At the DFT-r2SCAN level, tetragonal ordered Mg$_{0.5}$Zn$_{0.5}$Au (No. 123) shows a ⟨V$_{Bader}$⟩(Mg) of 5.4 Å^3, a ⟨V$_{Bader}$⟩(Au) of 24.0 Å^3 and a ⟨V$_{Bader}$⟩(Zn) of 12.5 Å^3. According to r2SCAN+rVV10, C4H6AgN3O3S (P-1) has a ⟨V$_{Bader}$⟩(Ag) of 21.3 Å^3, a ⟨V$_{Bader}$⟩(C) of 8.9 Å^3, a ⟨V$_{Bader}$⟩(O) of 14.6 Å^3, a ⟨V$_{Bader}$⟩(N) of 9.8 Å^3, a ⟨V$_{Bader}$⟩(H) of 5.4 Å^3 and a ⟨V$_{Bader}$⟩(S) of 23.4 Å^3. According to DFT-r2SCAN, orthorhombic CaIrGa$_3$Al (No. 51) has a ⟨V$_{Bader}$⟩(Ca) of 13.9 Å^3, a ⟨V$_{Bader}$⟩(Ir) of 26.3 Å^3, a ⟨V$_{Bader}$⟩(Ga) of 19.1 Å^3 and a ⟨V$_{Bader}$⟩(Al) of 12.8 Å^3. At the DFT-r2SCAN level, Sr2MgAu4Ge3 (P-4m2) shows a ⟨V$_{Bader}$⟩(Sr) of 19.0 Å^3, a ⟨V$_{Bader}$⟩(Mg) of 6.8 Å^3, a ⟨V$_{Bader}$⟩(Au) of 28.0 Å^3 and a ⟨V$_{Bader}$⟩(Ge) of 20.2 Å^3. According to DFT-r2SCAN, tetragonal Ti$_4$MoGe$_3$ (No. 140) has a ⟨V$_{Bader}$⟩(Ti) of 11.3 Å^3, a ⟨V$_{Bader}$⟩(Mo) of 17.2 Å^3 and a ⟨V$_{Bader}$⟩(Ge) of 20.9 Å^3. At the r2SCAN+U level, trigonal AcNpHfO$_6$ (No. 163) shows a ⟨V$_{Bader}$⟩(Ac) of 23.2 Å^3, a ⟨V$_{Bader}$⟩(Np) of 15.3 Å^3, a ⟨V$_{Bader}$⟩(Hf) of 10.1 Å^3 and a ⟨V$_{Bader}$⟩(O) of 16.1 Å^3. At the r2SCAN+rVV10 level, monoclinic Rb$_2$BiPuS$_4$ (No. 10) shows a ⟨V$_{Bader}$⟩(Rb) of 27.6 Å^3, a ⟨V$_{Bader}$⟩(Bi) of 22.5 Å^3, a ⟨V$_{Bader}$⟩(Pu) of 20.9 Å^3 and a ⟨V$_{Bader}$⟩(S) of 32.1 Å^3. At the r2SCAN+rVV10 level, trigonal KLiPbCl$_6$ (No. 149) shows a ⟨V$_{Bader}$⟩(K) of 21.7 Å^3, a ⟨V$_{Bader}$⟩(Li) of 3.6 Å^3, a ⟨V$_{Bader}$⟩(Pb) of 16.5 Å^3 and a ⟨V$_{Bader}$⟩(Cl) of 34.0 Å^3.